Formula, System, Theory, Remark, Result
clean β-Si3N4(10-10) slab, "surface N atom (bonded to 4 Si; 1.9 Å below the adsorbate-free surface's top heavy atom; one of 3 alike) beside intact adsorbed SiMe3(NMe2), coverage 0.76 per nm²", PBEsol ΔSCF on r²SCAN+rVV10 geometries, "its lab check passed, but had no case like this; a bond of the surface opens", binding energy Eb of the nitrogen 1s level with respect to the vacuum level of the surface without adsorbates (calibrated to one measured line) 404.19 eV; N 1s core-level shift with respect to the substrate line 0.53 eV
amorphous Al2O3 with 7.2 OH per nm², "N atom (bonded to 2 C and Zr, and to Al of the surface) of intact adsorbed Zr(NMe2)4, coverage 0.45 per nm²", PBEsol ΔSCF on r²SCAN+rVV10 geometries, "its lab check passed, but had no case like this; one small patch, and a learned potential made the glass; the surface is metastable, as it has a lower form; at best metastable, as a reacted form is lower", binding energy Eb of the nitrogen 1s level with respect to the vacuum level of the surface without adsorbates (calibrated to one measured line) 403.42 eV
hydroxylated m-HfO2(-111) slab with 2.3 singly coordinated and 2.3 bridge-bonded OH groups per nm² of surface, "N atom (in C4H12NSi; bonded to 2 C and Si, and to Hf of the surface) of the adsorbed product of the step O-H* + SiH2(NEt2)2 → O-SiH2(NEt2)* + HNEt2, coverage 0.76 per nm²", r²SCAN ΔSCF on r²SCAN+rVV10 geometries, "its lab check passed, but had no case like this; the product may have lower forms", binding energy Eb of the nitrogen 1s level with respect to the vacuum level of the surface without adsorbates (calibrated to one measured line) 403.75 eV
α-cristobalite SiO2(101) surface with 2.4 OSi(CH3)3 and 2.4 OH groups per nm², "N atom (in a molecule with no bond to the surface; bonded to 2 H and C; accepting an H bond from O, donating 2 H bonds to O) of intact adsorbed (3-aminopropyl)triethoxysilane, coverage 0.61 per nm²", r²SCAN ΔSCF on r²SCAN+rVV10 geometries, "its lab check passed, but had no case like this; one of several forms of this termination", binding energy Eb of the nitrogen 1s level with respect to the vacuum level of the surface without adsorbates (calibrated to one measured line) 403.92 eV
"Mo(110), with half a layer of O in threefold hollows (2×1)", "N atom (bonded to 2 C and Hf, and to Mo of the surface; one of 2 alike) of intact adsorbed Hf(NEtMe)4, coverage 0.55 per nm²", RPBE ΔSCF on r²SCAN+rVV10 geometries, "its lab check passed, but had no case like this; at best metastable, as a reacted form is lower", BE(N 1s) relative to the Fermi edge with single-line experimental calibration 397.70 eV
AlN(10-10) (clean surface), "surface N atom (bonded to 3 Al, and to C of the adsorbate; 0.1 Å above the adsorbate-free surface's top heavy atom; one of 2 alike) beside reacted dicobalt hexacarbonyl tert-butylacetylene (rearranged), coverage 0.59 per nm²", HSE06 ΔSCF on r²SCAN+rVV10 geometries, "its lab check passed, but had no case like this; other products may be lower", binding energy Eb of the nitrogen 1s level with respect to the vacuum level of the surface without adsorbates (calibrated to one measured line) 403.08 eV; N 1s core-level shift with respect to the substrate line 1.96 eV